Relaxed structures from a DFT study of Al(CH3CH(CH2)CH3)3F adsorbed on Al-terminated D023-ZrAl3(110)

They can include metastable forms and reference structures, such as a clean host or a free molecule. Learned potentials proposed many of the starting structures, and made any amorphous part.

A slab (Al111C12FH27Zr30), relaxed in rev-vdW-DF2 with the first 80 atoms held:
181
Lattice="16.5987 0 0 -7.5872 14.7631 0 0 0 27.5" pbc="T T F"
Al 8.299 0 6
Al 15.389 0.738 6
Al 5.881 1.476 6
Al 12.971 2.215 6
Al 3.462 2.953 6
Al 10.552 3.691 6
Al 1.044 4.429 6
Al 8.134 5.167 6
Al -1.375 5.905 6
Al 5.715 6.643 6
Al -3.794 7.382 6
Al 3.296 8.12 6
Al 10.386 8.858 6
Al 0.878 9.596 6
Al 7.968 10.334 6
Al -1.541 11.072 6
Al 5.549 11.81 6
Al -3.959 12.549 6
Al 3.131 13.287 6
Al -6.378 14.025 6
Al 3.546 0.37 7.417
Zr 10.692 1.2 7.417
Zr 1.07 1.753 7.417
Al 8.216 2.583 7.417
Al -1.292 3.323 7.417
Zr 5.854 4.153 7.417
Zr 12.831 4.705 7.417
Al 3.379 5.535 7.417
Al 10.47 6.275 7.417
Zr 1.017 7.105 7.417
Zr 7.994 7.658 7.417
Al -1.458 8.488 7.417
Al 5.633 9.228 7.417
Zr -3.82 10.058 7.417
Zr 3.157 10.611 7.417
Al 10.303 11.441 7.417
Al 0.796 12.181 7.417
Zr 7.942 13.011 7.417
Zr -1.68 13.563 7.417
Al 5.466 14.393 7.417
Al 8.299 0 8.834
Al 15.389 0.738 8.834
Al 5.881 1.476 8.834
Al 12.971 2.215 8.834
Al 3.462 2.953 8.834
Al 10.552 3.691 8.834
Al 1.044 4.429 8.834
Al 8.134 5.167 8.834
Al -1.375 5.905 8.834
Al 5.715 6.643 8.834
Al -3.794 7.382 8.834
Al 3.296 8.12 8.834
Al 10.386 8.858 8.834
Al 0.878 9.596 8.834
Al 7.968 10.334 8.834
Al -1.541 11.072 8.834
Al 5.549 11.81 8.834
Al -3.959 12.549 8.834
Al 3.131 13.287 8.834
Al -6.378 14.025 8.834
Zr 3.488 0.276 10.25
Al 10.634 1.106 10.25
Al 1.127 1.846 10.25
Zr 8.273 2.676 10.25
Zr -1.349 3.229 10.25
Al 5.797 4.059 10.25
Al 12.889 4.799 10.25
Zr 3.436 5.629 10.25
Zr 10.413 6.182 10.25
Al 0.96 7.012 10.25
Al 8.051 7.752 10.25
Zr -1.401 8.582 10.25
Zr 5.576 9.134 10.25
Al -3.877 9.964 10.25
Al 3.214 10.704 10.25
Zr 10.36 11.534 10.25
Zr 0.738 12.087 10.25
Al 7.885 12.917 10.25
Al -1.623 13.657 10.25
Zr 5.523 14.487 10.25
Al 8.299 -0.001 11.584
Al 5.881 1.475 11.584
Al 3.463 2.952 11.585
Al 1.041 4.425 11.578
Al -1.376 5.906 11.581
Al -3.793 7.382 11.583
Al 10.389 8.857 11.582
Al 7.967 10.334 11.578
Al 5.551 11.816 11.58
Al 3.13 13.288 11.581
Al 15.376 0.746 11.722
Al 12.992 2.201 11.722
Al 10.544 3.696 11.71
Al 8.147 5.159 11.702
Al 5.697 6.655 11.711
Al 3.298 8.12 11.696
Al 0.854 9.612 11.719
Al -1.528 11.065 11.721
Al -3.976 12.559 11.723
Al -6.361 14.015 11.722
Zr 10.691 1.182 13.048
Zr 5.859 4.155 13.047
Zr 12.847 4.714 13.047
Zr 1 7.093 13.037
Zr 7.995 7.654 13.045
Zr 3.16 10.631 13.044
Zr 1.081 1.763 13.053
Zr -3.829 10.047 13.053
Zr 7.936 12.996 13.053
Zr -1.675 13.577 13.053
Al 3.501 0.297 13.42
Al 8.274 2.666 13.42
Al -1.333 3.245 13.417
Al 10.426 6.187 13.417
Al -1.415 8.566 13.407
Al 10.348 11.514 13.425
Al 0.745 12.108 13.406
Al 5.516 14.465 13.417
Al 3.452 5.651 13.458
Al 5.566 9.109 13.463
Al 8.299 0.006 14.235
Al 5.885 1.493 14.233
Al 3.474 2.97 14.234
Al 1.057 4.433 14.227
Al -1.373 5.906 14.233
Al 12.802 7.379 14.233
Al 10.376 8.846 14.229
Al 7.959 10.315 14.227
Al 5.551 11.796 14.229
Al 3.13 13.285 14.235
Al 10.567 3.684 14.523
Al 8.161 5.155 14.526
Al 3.241 8.152 14.499
Al 0.856 9.609 14.549
Al 15.382 0.742 14.558
Al 12.986 2.206 14.556
Al -1.533 11.068 14.554
Al -3.969 12.556 14.557
Al -6.366 14.019 14.557
Al 5.74 6.627 14.674
F 5.707 6.639 16.456
H 3.339 5.303 16.671
H 8.097 5.302 16.744
H 5.611 9.315 16.713
H 7.782 2.813 16.995
H 1.398 6.875 17.015
H 7.937 10.287 16.954
H 1.074 4.409 17.226
H 6.282 3.713 17.339
H 10.022 3.836 17.335
H 7.893 8.534 17.292
H 5.939 11.728 17.26
H 2.959 7.649 17.402
C 7.534 9.516 17.64
C 7.311 3.533 17.686
C 2.941 5.474 17.696
C 2.261 6.846 17.7
C 6.007 9.578 17.719
C 8.115 4.83 17.776
H 2.357 3.377 17.917
C 1.902 4.379 17.962
C 5.554 11.013 18.013
H 4.455 11.088 18.021
C 9.587 4.538 18.073
H 10.188 5.46 18.064
Al 5.683 6.618 18.351
H 7.981 9.708 18.631
H 7.252 3.059 18.68
H 4.481 4.374 18.747
C 4.116 5.417 18.69
C 7.498 5.845 18.745
H 1.901 7.096 18.713
C 5.457 8.569 18.746
H 8.209 6.681 18.884
H 4.379 8.771 18.896
H 1.457 4.502 18.963
H 5.923 11.341 18.999
H 9.688 4.075 19.068
H 7.433 5.355 19.739
H 3.717 5.632 19.704
H 5.924 8.793 19.727

A slab (Al111C12FH27Zr30), relaxed in rev-vdW-DF2 with the first 80 atoms held:
181
Lattice="16.5987 0 0 -7.5872 14.7631 0 0 0 27.5" pbc="T T F"
Al 8.299 0 6
Al 15.389 0.738 6
Al 5.881 1.476 6
Al 12.971 2.215 6
Al 3.462 2.953 6
Al 10.552 3.691 6
Al 1.044 4.429 6
Al 8.134 5.167 6
Al -1.375 5.905 6
Al 5.715 6.643 6
Al -3.794 7.382 6
Al 3.296 8.12 6
Al 10.386 8.858 6
Al 0.878 9.596 6
Al 7.968 10.334 6
Al -1.541 11.072 6
Al 5.549 11.81 6
Al -3.959 12.549 6
Al 3.131 13.287 6
Al -6.378 14.025 6
Al 3.546 0.37 7.417
Zr 10.692 1.2 7.417
Zr 1.07 1.753 7.417
Al 8.216 2.583 7.417
Al -1.292 3.323 7.417
Zr 5.854 4.153 7.417
Zr 12.831 4.705 7.417
Al 3.379 5.535 7.417
Al 10.47 6.275 7.417
Zr 1.017 7.105 7.417
Zr 7.994 7.658 7.417
Al -1.458 8.488 7.417
Al 5.633 9.228 7.417
Zr -3.82 10.058 7.417
Zr 3.157 10.611 7.417
Al 10.303 11.441 7.417
Al 0.796 12.181 7.417
Zr 7.942 13.011 7.417
Zr -1.68 13.563 7.417
Al 5.466 14.393 7.417
Al 8.299 0 8.834
Al 15.389 0.738 8.834
Al 5.881 1.476 8.834
Al 12.971 2.215 8.834
Al 3.462 2.953 8.834
Al 10.552 3.691 8.834
Al 1.044 4.429 8.834
Al 8.134 5.167 8.834
Al -1.375 5.905 8.834
Al 5.715 6.643 8.834
Al -3.794 7.382 8.834
Al 3.296 8.12 8.834
Al 10.386 8.858 8.834
Al 0.878 9.596 8.834
Al 7.968 10.334 8.834
Al -1.541 11.072 8.834
Al 5.549 11.81 8.834
Al -3.959 12.549 8.834
Al 3.131 13.287 8.834
Al -6.378 14.025 8.834
Zr 3.488 0.276 10.25
Al 10.634 1.106 10.25
Al 1.127 1.846 10.25
Zr 8.273 2.676 10.25
Zr -1.349 3.229 10.25
Al 5.797 4.059 10.25
Al 12.889 4.799 10.25
Zr 3.436 5.629 10.25
Zr 10.413 6.182 10.25
Al 0.96 7.012 10.25
Al 8.051 7.752 10.25
Zr -1.401 8.582 10.25
Zr 5.576 9.134 10.25
Al -3.877 9.964 10.25
Al 3.214 10.704 10.25
Zr 10.36 11.534 10.25
Zr 0.738 12.087 10.25
Al 7.885 12.917 10.25
Al -1.623 13.657 10.25
Zr 5.523 14.487 10.25
Al 8.3 0.004 11.585
Al 5.88 1.479 11.582
Al 3.462 2.954 11.583
Al 1.045 4.429 11.584
Al -1.375 5.904 11.58
Al 12.802 7.379 11.581
Al 10.384 8.857 11.582
Al 7.968 10.333 11.583
Al 5.552 11.809 11.579
Al 3.131 13.288 11.578
Al 15.369 0.751 11.724
Al 12.986 2.205 11.724
Al 10.538 3.699 11.723
Al 8.154 5.155 11.723
Al 5.705 6.65 11.719
Al 3.317 8.106 11.713
Al 0.871 9.6 11.699
Al -1.538 11.071 11.691
Al -3.984 12.563 11.715
Al -6.368 14.019 11.72
Zr 1.023 7.1 13.048
Zr -3.835 10.054 13.043
Zr 3.168 10.609 13.037
Zr -1.685 13.58 13.039
Zr 10.684 1.185 13.055
Zr 1.071 1.77 13.052
Zr 5.854 4.137 13.05
Zr 12.841 4.719 13.055
Zr 8.009 7.666 13.05
Zr 7.928 13.001 13.051
Al 3.489 0.298 13.406
Al 8.262 2.65 13.415
Al -1.338 3.252 13.421
Al 3.435 5.606 13.396
Al 10.43 6.202 13.415
Al 5.596 9.146 13.397
Al 10.342 11.524 13.405
Al 0.71 12.036 13.439
Al 5.508 14.467 13.425
Al -1.366 8.633 13.459
Al 5.877 1.466 14.232
Al 3.462 2.954 14.234
Al 1.046 4.444 14.234
Al -1.368 5.931 14.225
Al -3.774 7.396 14.225
Al 10.393 8.866 14.232
Al 7.968 10.334 14.234
Al 5.539 11.801 14.227
Al 3.113 13.269 14.223
Al 0.708 14.736 14.231
Al 5.718 6.642 14.546
Al 3.344 8.094 14.525
Al -3.998 12.572 14.54
Al -6.383 14.028 14.546
Al 15.376 0.746 14.558
Al 12.982 2.208 14.558
Al 10.54 3.698 14.556
Al 8.149 5.157 14.555
Al -1.636 11.132 14.572
Al 0.966 9.555 14.651
H -0.836 11.829 16.419
F 0.898 9.673 16.46
H -1.691 10.171 16.496
H 2.575 11.836 16.625
H -3.324 12.16 16.838
H -1.494 8.039 16.935
C -1.43 11.11 17.038
H -1.526 6.3 17.305
H 4.539 13.194 17.349
H 4.607 10.665 17.454
C -2.652 11.772 17.654
C 2.809 11.889 17.711
H 3.015 14.067 17.663
C -1.416 7.303 17.753
H 0.726 7.323 17.778
H 3.148 9.723 17.836
H -3.793 9.918 17.802
C 3.605 13.179 17.94
H -1.683 13.713 17.896
C 3.673 10.669 18.042
Al 0.214 10.402 18.05
H 0.961 12.843 18.313
H -2.275 7.459 18.428
C -3.486 10.761 18.442
C -0.095 7.427 18.517
C 1.478 11.88 18.49
C -2.262 12.989 18.492
H -4.395 11.232 18.845
H -3.155 13.502 18.879
H -0.018 5.292 19.011
H 3.881 13.279 19.003
H 3.949 10.674 19.11
C 0.04 8.8 19.208
H -2.909 10.351 19.285
H -1.641 12.69 19.353
C 0.038 6.271 19.514
H 1.709 11.872 19.574
H 0.943 8.784 19.849
H -0.804 8.919 19.917
H 0.996 6.323 20.054
H -0.77 6.314 20.263

A slab (Al111C12FH27Zr30), relaxed in rev-vdW-DF2 with the first 80 atoms held:
181
Lattice="16.5987 0 0 -7.5872 14.7631 0 0 0 27.5" pbc="T T F"
Al 8.299 0 6
Al 15.389 0.738 6
Al 5.881 1.476 6
Al 12.971 2.215 6
Al 3.462 2.953 6
Al 10.552 3.691 6
Al 1.044 4.429 6
Al 8.134 5.167 6
Al -1.375 5.905 6
Al 5.715 6.643 6
Al -3.794 7.382 6
Al 3.296 8.12 6
Al 10.386 8.858 6
Al 0.878 9.596 6
Al 7.968 10.334 6
Al -1.541 11.072 6
Al 5.549 11.81 6
Al -3.959 12.549 6
Al 3.131 13.287 6
Al -6.378 14.025 6
Al 3.546 0.37 7.417
Zr 10.692 1.2 7.417
Zr 1.07 1.753 7.417
Al 8.216 2.583 7.417
Al -1.292 3.323 7.417
Zr 5.854 4.153 7.417
Zr 12.831 4.705 7.417
Al 3.379 5.535 7.417
Al 10.47 6.275 7.417
Zr 1.017 7.105 7.417
Zr 7.994 7.658 7.417
Al -1.458 8.488 7.417
Al 5.633 9.228 7.417
Zr -3.82 10.058 7.417
Zr 3.157 10.611 7.417
Al 10.303 11.441 7.417
Al 0.796 12.181 7.417
Zr 7.942 13.011 7.417
Zr -1.68 13.563 7.417
Al 5.466 14.393 7.417
Al 8.299 0 8.834
Al 15.389 0.738 8.834
Al 5.881 1.476 8.834
Al 12.971 2.215 8.834
Al 3.462 2.953 8.834
Al 10.552 3.691 8.834
Al 1.044 4.429 8.834
Al 8.134 5.167 8.834
Al -1.375 5.905 8.834
Al 5.715 6.643 8.834
Al -3.794 7.382 8.834
Al 3.296 8.12 8.834
Al 10.386 8.858 8.834
Al 0.878 9.596 8.834
Al 7.968 10.334 8.834
Al -1.541 11.072 8.834
Al 5.549 11.81 8.834
Al -3.959 12.549 8.834
Al 3.131 13.287 8.834
Al -6.378 14.025 8.834
Zr 3.488 0.276 10.25
Al 10.634 1.106 10.25
Al 1.127 1.846 10.25
Zr 8.273 2.676 10.25
Zr -1.349 3.229 10.25
Al 5.797 4.059 10.25
Al 12.889 4.799 10.25
Zr 3.436 5.629 10.25
Zr 10.413 6.182 10.25
Al 0.96 7.012 10.25
Al 8.051 7.752 10.25
Zr -1.401 8.582 10.25
Zr 5.576 9.134 10.25
Al -3.877 9.964 10.25
Al 3.214 10.704 10.25
Zr 10.36 11.534 10.25
Zr 0.738 12.087 10.25
Al 7.885 12.917 10.25
Al -1.623 13.657 10.25
Zr 5.523 14.487 10.25
Al 8.299 -0.001 11.586
Al 5.878 1.474 11.584
Al 3.459 2.952 11.582
Al 1.042 4.428 11.583
Al -1.374 5.904 11.583
Al -3.793 7.383 11.582
Al 10.387 8.862 11.583
Al 7.967 10.337 11.582
Al 5.55 11.811 11.583
Al 3.132 13.286 11.581
Al 15.378 0.745 11.72
Al 12.992 2.202 11.712
Al 10.545 3.695 11.698
Al 8.136 5.166 11.691
Al 5.692 6.659 11.713
Al 3.306 8.114 11.72
Al 0.858 9.608 11.723
Al -1.526 11.064 11.723
Al -3.974 12.558 11.723
Al -6.358 14.013 11.723
Zr 10.698 1.192 13.041
Zr 5.837 4.149 13.035
Zr 12.84 4.703 13.043
Zr 7.99 7.673 13.046
Zr 1.084 1.761 13.05
Zr 1.002 7.096 13.051
Zr -3.828 10.043 13.055
Zr 3.158 10.628 13.051
Zr 7.941 12.994 13.05
Zr -1.671 13.577 13.056
Al 3.506 0.299 13.415
Al 8.305 2.725 13.437
Al -1.329 3.241 13.396
Al 3.417 5.618 13.404
Al -1.417 8.561 13.42
Al 5.576 9.156 13.406
Al 10.349 11.509 13.415
Al 0.75 12.112 13.42
Al 5.521 14.464 13.399
Al 10.384 6.128 13.455
Al 8.307 0.026 14.235
Al 5.902 1.494 14.23
Al 3.47 2.961 14.231
Al 1.042 4.428 14.234
Al -1.387 5.896 14.233
Al 12.786 7.363 14.227
Al 10.383 8.832 14.228
Al 7.964 10.325 14.232
Al 5.549 11.812 14.235
Al 3.133 13.3 14.231
Al 15.392 0.737 14.546
Al 13.017 2.187 14.522
Al 5.675 6.666 14.538
Al 3.29 8.123 14.544
Al 10.633 3.638 14.646
Al 8.037 5.224 14.572
Al 0.864 9.605 14.556
Al -1.529 11.066 14.556
Al -3.972 12.557 14.555
Al -6.363 14.016 14.555
H 7.801 4.135 16.356
F 10.527 3.714 16.455
H 8.806 5.7 16.547
H 6.243 6.093 16.789
H 11.035 6.313 16.949
H 10.919 0.731 16.958
C 8.098 4.982 17.023
H 8.494 1.748 17.127
H 12.689 4.381 17.433
C 6.881 5.675 17.618
H 5.7 3.843 17.72
H 12.137 7.49 17.694
C 11.326 6.774 17.91
H 7.88 7.593 17.9
Al 9.497 3.842 18.02
C 11.017 0.801 18.054
H -2.79 5.584 18.108
C 8.775 1.992 18.177
H 11.604 1.71 18.278
H 10.464 7.348 18.286
C 5.99 4.685 18.368
C 12.966 4.917 18.355
H 4.019 14.698 18.398
C 7.282 6.872 18.48
H 1.555 14.648 18.529
C 9.646 0.852 18.735
H 7.812 2.015 18.724
H 5.071 5.176 18.724
C 11.781 5.71 18.915
H 6.392 7.396 18.86
H 13.326 4.174 19.084
H 6.516 4.271 19.244
H 7.884 6.549 19.344
C 10.628 4.784 19.361
H 12.151 6.252 19.808
H 9.922 5.375 19.979
H 11.04 4.03 20.058
C 9.801 0.963 20.254
H 10.314 1.898 20.529
H 10.39 0.125 20.659
H 8.82 0.96 20.754

A slab (Al111C12FH27Zr30), relaxed in rev-vdW-DF2 with the first 80 atoms held:
181
Lattice="16.5987 0 0 -7.5872 14.7631 0 0 0 27.5" pbc="T T F"
Al 8.299 0 6
Al 15.389 0.738 6
Al 5.881 1.476 6
Al 12.971 2.215 6
Al 3.462 2.953 6
Al 10.552 3.691 6
Al 1.044 4.429 6
Al 8.134 5.167 6
Al -1.375 5.905 6
Al 5.715 6.643 6
Al -3.794 7.382 6
Al 3.296 8.12 6
Al 10.386 8.858 6
Al 0.878 9.596 6
Al 7.968 10.334 6
Al -1.541 11.072 6
Al 5.549 11.81 6
Al -3.959 12.549 6
Al 3.131 13.287 6
Al -6.378 14.025 6
Al 3.546 0.37 7.417
Zr 10.692 1.2 7.417
Zr 1.07 1.753 7.417
Al 8.216 2.583 7.417
Al -1.292 3.323 7.417
Zr 5.854 4.153 7.417
Zr 12.831 4.705 7.417
Al 3.379 5.535 7.417
Al 10.47 6.275 7.417
Zr 1.017 7.105 7.417
Zr 7.994 7.658 7.417
Al -1.458 8.488 7.417
Al 5.633 9.228 7.417
Zr -3.82 10.058 7.417
Zr 3.157 10.611 7.417
Al 10.303 11.441 7.417
Al 0.796 12.181 7.417
Zr 7.942 13.011 7.417
Zr -1.68 13.563 7.417
Al 5.466 14.393 7.417
Al 8.299 0 8.834
Al 15.389 0.738 8.834
Al 5.881 1.476 8.834
Al 12.971 2.215 8.834
Al 3.462 2.953 8.834
Al 10.552 3.691 8.834
Al 1.044 4.429 8.834
Al 8.134 5.167 8.834
Al -1.375 5.905 8.834
Al 5.715 6.643 8.834
Al -3.794 7.382 8.834
Al 3.296 8.12 8.834
Al 10.386 8.858 8.834
Al 0.878 9.596 8.834
Al 7.968 10.334 8.834
Al -1.541 11.072 8.834
Al 5.549 11.81 8.834
Al -3.959 12.549 8.834
Al 3.131 13.287 8.834
Al -6.378 14.025 8.834
Zr 3.488 0.276 10.25
Al 10.634 1.106 10.25
Al 1.127 1.846 10.25
Zr 8.273 2.676 10.25
Zr -1.349 3.229 10.25
Al 5.797 4.059 10.25
Al 12.889 4.799 10.25
Zr 3.436 5.629 10.25
Zr 10.413 6.182 10.25
Al 0.96 7.012 10.25
Al 8.051 7.752 10.25
Zr -1.401 8.582 10.25
Zr 5.576 9.134 10.25
Al -3.877 9.964 10.25
Al 3.214 10.704 10.25
Zr 10.36 11.534 10.25
Zr 0.738 12.087 10.25
Al 7.885 12.917 10.25
Al -1.623 13.657 10.25
Zr 5.523 14.487 10.25
Al 8.3 0 11.583
Al 5.882 1.474 11.582
Al 3.465 2.951 11.574
Al 1.044 4.429 11.569
Al -1.377 5.905 11.634
Al 12.803 7.381 11.566
Al 10.383 8.859 11.582
Al 7.966 10.336 11.582
Al 5.55 11.811 11.582
Al 3.132 13.288 11.583
Al 15.373 0.751 11.719
Al 12.989 2.208 11.72
Al 10.539 3.7 11.712
Al 8.149 5.158 11.719
Al 5.7 6.652 11.719
Al 3.314 8.107 11.719
Al 0.865 9.599 11.706
Al -1.528 11.063 11.71
Al -3.976 12.559 11.719
Al -6.362 14.015 11.718
Zr 1.08 1.762 13.042
Zr 5.852 4.14 13.047
Zr 12.831 4.722 13.043
Zr 1.015 7.087 13.039
Zr -3.831 10.049 13.045
Zr -1.672 13.572 13.049
Zr 10.69 1.194 13.053
Zr 7.996 7.67 13.05
Zr 3.162 10.618 13.051
Zr 7.935 13.004 13.051
Al 3.499 0.289 13.412
Al 8.264 2.66 13.413
Al -1.322 3.292 13.426
Al 3.431 5.609 13.416
Al 10.414 6.197 13.411
Al -1.421 8.532 13.423
Al 5.58 9.147 13.416
Al 10.348 11.522 13.41
Al 0.745 12.093 13.436
Al 5.517 14.476 13.417
Al 8.301 -0.001 14.233
Al 5.882 1.475 14.233
Al 3.466 2.947 14.221
Al 1.067 4.431 14.23
Al 12.778 7.383 14.205
Al 10.382 8.863 14.232
Al 7.965 10.336 14.232
Al 5.549 11.811 14.232
Al 3.131 13.288 14.233
Al -1.377 5.921 14.445
Al 15.385 0.76 14.546
Al 12.995 2.224 14.549
Al 10.544 3.699 14.542
Al 0.869 9.572 14.526
Al -1.548 11.06 14.527
Al 8.139 5.163 14.551
Al 5.706 6.645 14.555
Al 3.296 8.104 14.553
Al -3.971 12.552 14.555
Al -6.368 14.024 14.552
F -1.366 5.962 16.244
H 0.963 4.43 16.45
H 12.906 4.513 16.661
H -1.277 8.741 16.674
H 11.04 6.176 16.886
H 0.644 1.994 17.003
H 2.917 2.979 17.029
H 12.637 6.93 17.149
H 0.941 9.853 17.144
H -0.806 2.965 17.376
H 10.633 3.765 17.37
H 1.002 8.088 17.44
H -1.183 11.137 17.376
C 1.077 4.072 17.52
H 3.179 4.675 17.543
C 0.248 2.796 17.648
C 11.922 6.19 17.55
C 2.565 3.776 17.713
C 12.551 4.8 17.675
C -0.986 8.973 17.723
C 0.542 9.031 17.773
H -2.67 10.345 17.973
H 11.898 2.763 18.136
C 11.483 3.782 18.083
Al -1.276 5.945 18.143
C -1.572 10.35 18.053
C 0.57 5.205 18.42
H 1.292 6.043 18.373
H 11.594 6.56 18.537
C 13.763 4.787 18.626
C -1.536 7.869 18.639
H 0.27 2.437 18.691
H 2.751 3.428 18.742
H 14.095 3.74 18.757
H -2.625 8.022 18.762
H 0.889 9.23 18.802
H 11.067 4.029 19.075
H -1.31 10.648 19.083
H 0.624 4.845 19.469
H 13.415 5.102 19.632
H -1.116 8.021 19.656
